DFT results

- CrZnO3 (P-1), double counting: following, kelvin: 600: PBEsol+DMFT at 600 K magnetic-ion share of the DOS at whichever edge of that gap has the smaller share 0.00 %
- CrBa3S5 (P6_3/mcm): PBEsol+DMFT at 600 K magnetic-ion share of the DOS at whichever edge of that gap has the smaller share 0.00 %
- MgNiO(BO3) (P21/c): PBEsol+DMFT at 600 K magnetic-ion share of the DOS at whichever edge of that gap has the smaller share 46 %
- NiCsO2 (I-42d), double counting: following, bands: r2scan, kelvin: 600: r2SCAN+DMFT at 600 K magnetic-ion share of the DOS at whichever edge of that gap has the smaller share 0.00 %